Calculations on InP containing 10^18.3 Mg atoms/cm³, grown at 1000 °C and anion richness 0.6 (0 = anion-poor, 1 = anion-rich) with HSE (33% exact exchange) defect and phase energies in mass action yield a log10 of the solubility per cm³ of 19.80 and a supersaturation of -0.329 eV.

With r²SCAN, we obtain for Cs2Cu9Te2Se5 (I4mm) a density of 6.42 g/cm³, an energy above competing phases of 15 meV/atom, a cohesive energy of 3.39 eV/atom and a states at Fermi level of 0.36 per eV per atom.

Calculations on Al2CaO4 (P21/m, No. 11) with r²SCAN yield a density of 3.63 g/cm³, an energy above competing phases of -12 meV/atom and a cohesive energy of 6.27 eV/atom. Experiment gives Al2CaO4 (orthorhombic) a density of 2.98 g/cm³ (single crystal).

With r²SCAN+rVV10, we obtain for La2CO2 (C2/m) a magnetic moment of 0.0 μB per atom.

With r²SCAN, we obtain for N5YZr3 (Cm, No. 8) a volume of 14 Å³ per atom.

With r²SCAN, we obtain for K4O5U (P-1, No. 2) a density of 4.39 g/cm³, an energy above competing phases of -42 meV/atom and a cohesive energy of 4.78 eV/atom.

Calculations on Be4N4Sr3Te (I4/mcm, No. 140) with r²SCAN yield a volume of 15 Å³ per atom.

With r²SCAN+rVV10, we obtain for ClSe3W (P-1, No. 2) a theoretical band gap of 0.3 eV.

With r²SCAN, we obtain for ThNi2Al3 (P6/mmm) a formation energy of -0.7 eV per atom.

Calculations on CaIr2Lu (Fm-3m, No. 225) with PBE yield a magnetic moment of 0.0 μB per atom.

Calculations on In2O3: In2O3 with 3 O removed, in charge state +2, structure 6ba295 with r²SCAN yield an energy from the start of 0.07 eV.

Calculations on HfO4Rb2Zn (I-4, No. 82) with r²SCAN yield a theoretical least direct gap of 4.02 eV.

Calculations on the F4NaTl2(1 0 0) surface (C2/m, No. 12) with r²SCAN+rVV10 yield a surface energy of 0.3 J/m².

Calculations on AlOs2Zr (Fm-3m, No. 225) with r²SCAN yield a density of 13.28 g/cm³, a cohesive energy of 6.87 eV/atom and a states at Fermi level of 0.804 per eV per atom.

With learned potential, on a structure that it relaxed and DFT didn't, we obtain for the GaIrMg(1 0 0) surface (Pnma, No. 62) an adsorption energy of C by a learned potential, which relaxed the structure of 2.48 eV, an adsorption energy of O by a learned potential, which relaxed the structure of 0.27 eV and an adsorption energy of C less that of O by a learned potential, which relaxed the structure of 2.21 eV.

Calculations on the DyNi4P2(2 1 1) surface (P42/mnm, No. 136) with RPBE yield an adsorption energy of N by RPBE of 0.34 eV, an adsorption energy of O by RPBE of -0.38 eV and an adsorption energy of N less that of O by RPBE of 0.71 eV.

With r²SCAN+rVV10, we obtain for BaInGeH (R3m) a volume of 24 Å³ per atom.

Calculations on the H3CO–Si–O–Si(CH2)–OH surface dimer under −2% strain with PBE yield a strain and crowding energy of 1.24 eV per dimer and an ionisation energy of 3.35 eV.

Calculations on CuNOTh (R3m, No. 160) with HSE06 yield a theoretical band gap of 3.2 eV.

Calculations on the +0.5%-strained Pt/Rh(111) surface at 10000 Pa and 250 °C with RPBE yield a lowest exchange energy with the second layer of 0.43 eV, a barrier of O + H of 0.84 eV and a barrier of OH + H of 0.23 eV.

Calculations on AlCeSi2 (P-3m1, No. 164) with r²SCAN (remark: the magnetic order is undecided) yield a largest atomic moment of 0.90 μB, a magnetisation of 0.14 T, a size of the spin polarisation at Fermi level of 26 % and a lead of parallel spins over the best other order of 0.0 meV per magnetic atom.

Calculations on fourfold vacancy beside Ti in HfO2 at Δμ(O) = −4 eV with VASP (HSE06 single points, Freysoldt) (remark: Fermi level 2 eV below the conduction edge) yield a formation energy of 2.48 eV.

With PBE, we obtain for the sulfur-decorated Σ3(112) boundary of vanadium a boundary energy of 0.028 J/m², a segregation energy of -0.306 eV per solute, a segregation energy of the least bound solute of -0.306 eV and a boundary expansion of 0.483 Å.

With VASP (PBEsol), we obtain for BAs containing 10^19 Be atoms/cm³, grown at 900 °C and anion richness 0.4 (0 = anion-poor, 1 = anion-rich) (remark: in holes, at the solubility limit) a log10 of the doping limit per cm³ of 19.87.

With our DFT code (LDA), we obtain for ⅔ H + ⅓ I on Si(111) at +2.5% strain a grafting energy of -0.274 eV per site, an ionisation potential of 5.02 eV and an electron affinity of 4.71 eV.

Calculations on Ge13O28Pb (Cmmm, No. 65) with HSE06 yield a theoretical band gap with spin-orbit coupling of 3.03 eV.

Calculations on the AlCuSe4Si(0 0 1) surface (P222, No. 16) with HSE06, with the vacuum from r²SCAN+rVV10 yield an ionisation energy by HSE06 of 5.41 eV and an electron affinity by HSE06 at the most stable face of 3.42 eV.

Calculations on H–Si–Si–OCH3 dimers at −1% strain with VASP (PBE, half hole) yield a O 1s shift of -0.13 eV and a Si 2p shift of the left atom of 0.26 eV.

With PBE, we obtain for the Au3BaCa2(0 1 0) surface (Cmcm, No. 63) a surface energy of 0.2 J/m².

Calculations on the (111) crystal face of Pt with VASP (RPBE) yield a d-band centre of -1.98 eV, a lowest exchange energy with the second layer of 0.00 eV, a height of OH above the scaling line of 0.29 eV and an overpotential of oxygen reduction of 0.635 V.

Calculations on C2N6Ta2Ti5 (P-1, No. 2) with r²SCAN yield a magnetic moment of 0.0 μB per atom.

Calculations on Ru: the Ru(0001) surface with 1 N, 1 O, 1 Ru and 1 H added, structure 559aeb with our DFT code (PBEsol) yield an energy from the start of 1.16 eV.